| Formula | Space group | System | Method | Remark | Result | experiment |
|---|---|---|---|---|---|---|
| ordered CsSn0.5Ge0.5Br0.5Cl2.5 | Pmmm, #47 | - | PBE+D3 | - | CBM effective mass 0.15 m_e | - |
| (11-20) Ca2ClN surface | R-3m, #166 | 9.0-Å-thick slab | DFT (PBEsol) | - | computed VBM–CBM gap 1.1 eV | - |
| Ni | - | substitutional Fe, 1 out of 27 | DFT (PBEsol) | - | lattice parameter a 3.465 Å; average distance from the dopant site to its 12 nearest neighbors 2.444 Å; change in cell volume per atom 0.268 % | - |
| BN | P-6m2, #187 | sheet, thickness of 3 layers | SCAN | - | ionisation energy 6.0 eV | - |
| (100) Cu2Sb-type AlGeMn surface | - | 3.9-Å-thick slab | MACE-MPA-0 (machine-learned potential) | - | surface energy per unit area 1.3 J/m^2 | - |
| Al2NiRu | P4/mmm, #123 | - | DFT (LDA) | - | electronic DOS in a window of about ±0.2 eV centered on the Fermi energy 0.347 states/eV per atom; average vF 5.354 10⁵ m/s | - |
| (010) CN2Ti3 surface | Immm, #71 | 8.5-Å-thick slab | optB88-vdW | - | electronic DOS in a window of about ±0.2 eV centered on the Fermi energy 0.316 states/eV per atom | - |
| Co6Fe4Mn5Ni | Fmmm, #69 | - | MEAM (force field) | - | arithmetic mean of the Voigt and Reuss shear moduli 62.55 GPa; Young's modulus (Voigt–Reuss–Hill average) 168.6 GPa; highest Gamma-point phonon wavenumber of the calculated cell 275.1 cm-1; formation energy referenced to the Pmmm phases of Fe2Co3Ni3 and Fe2Co3Mn3 -8.694 meV/atom; νH 0.347; speed of sound (longitudinal, polycrystalline) 5.715 km s⁻¹ | - |
| GaSb | - | substitutional In on the Ga site, 1 out of 16 | DFT (PBE) | - | lattice parameter a 6.246 Å; average distance from the dopant site to its 4 nearest neighbors 2.832 Å; change in cell volume per atom 1.260 % | - |
| Ga2Al2GeO8 | C2/m | - | DFT (LDA) | - | computed largest energy gap near the Fermi level 2.962 eV; computed energy gap between occupied and unoccupied states 2.962 eV | - |
| CMoSiW | P3m1, #156 | neutral native C interstitial, 36-atom simulation cell | DFT (PBEsol) | - | electronic DOS in a window of about ±0.4 eV centered on the Fermi energy 0.397 states/eV per atom | - |
| AlGaInLuO6 | Cm, #8 | - | PBE+D3 | - | hole eff. mass (directional harmonic avg.) 2.259 m_e | - |
| TiNbRu2 | P4/mmm | - | DFT (PBE) | doubtful: it includes the strain energy of another functional's geometry | enthalpy of formation -0.5 eV per atom | - |
| (001) Pd3Ti2 surface | Cmcm, #63 | 6.9-Å-thick slab | MEAM (force field) | - | surface energy per unit area 2.2 J/m^2 | - |
| HfO4Si | Cmmm, #65 | substitutional Sb on the Si site, 1 out of 4 | DFT (PBE) | doubtful | total spin moment per cell 0.233 Bohr magnetons; largest local magnetic moment (spin contribution) 0.057 Bohr magnetons | - |
| GaSe3Y | P3m1, #156 | sheet, thickness of 2 layers | PBE+D3(BJ) | - | average nearest-neighbour interatomic distance 2.539 Å; thickness excluding van der Waals radii 16.20 Å; average layer-to-layer distance 9.595 Å | - |
| (10-10) HfN surface | P6_3/mmc, #194 | 5.4-Å-thick slab | DFT (PBEsol) | doubtful | electronic DOS in a window of about ±0.2 eV centered on the Fermi energy 0.328 states/eV per atom | - |
| CrSi2 | P6_422, #181 | substitutional Sn on the Si site, 1 out of 18 | DFT (PBE) | - | energy of substitution 2.6 eV | - |
| IInTe | - | sheet | HSE06@PBE | - | computed largest energy gap near the Fermi level 2.745 eV; computed energy gap between occupied and unoccupied states 2.745 eV | - |
| (010) O5Ta2 surface | Pmmn, #59 | 6.6-Å-thick slab | MACE-MPA-0 (machine-learned potential) | doubtful | surface energy per unit area 0.7 J/m^2 | - |
| 1T-Se2Sn | P-3m1, #164 | sheet, thickness of 2 layers | PBEsol+D3(BJ) | - | E_vac − E_CBM 5.4 eV | Se2Sn (P-3m1): electron affinity = 5.18 eV (n-type) |
| rock-salt OZn | - | neutral native O interstitial, 32-atom simulation cell | DFT (PBE) | - | greatest distance moved by any host atom 0.703 Å | - |
| ordered Na0.5Li0.5Ta0.5Nb0.5O3 | R3, #146 | - | PBE0@PBE | - | computed VBM–CBM gap 5.8 eV | - |
| Nb2Cr2CN | P4mm | (110) surface, 6.4 Å film | DFT (LDA) | doubtful | surface energy per unit area 2.4 J/m^2 | - |